{"formula": "bare β-Si₃N₄ (0001) surface", "case": "surface Si atom (bonded to 3 N, and to F of the adsorbate; 0.2 Å below the adsorbate-free surface's top heavy atom; Si-N 1.68 to 1.75 Å, Si-adsorbate F 1.57 Å; one of 3 alike) beside reacted SF6 (split into F2S (on N) and 4 × F (on Si)), coverage 0.67 per nm²", "xc": "HSE06 ΔSCF on r2SCAN+rVV10 geometries", "remark": "its lab check passed, but had no case like this; the surface is metastable, as it has a lower form; other products may be lower", "Si 2p3/2 binding energy (referenced to the vacuum level of the adsorbate-free surface, calibrated to one measured line) [eV]": 107.38, "Si 2p3/2 relative binding energy (substrate line set to zero) [eV]": 0.57}